Computed values

| compound | symmetry | system | functional | remark | result |
|---|---|---|---|---|---|
| platinum interstitial in amorphous Ru50Ta50 | - | initially placed in the largest voids and relaxed, averaged over sites | RPBE on r²SCAN geometries | not checked against measurements; a learned potential made the glass | solution energy (against bulk Pt) -0.49 eV; solution energy at the easiest hop's saddle (against bulk Pt) 0.84 eV |
| TaN | No. 189 | point defect Si_Ta, most favorable crystallographically distinct site, rich conditions limited only by the pure elements or spontaneous vacancies, no other intermetallics or compounds included | DFT-r2SCAN | not checked against measurements; may not be converged with the cell's size | solution energy (Ta-rich, Si from bulk Si) 2.92 eV; solution energy (N-rich, Si from bulk Si) 0.22 eV |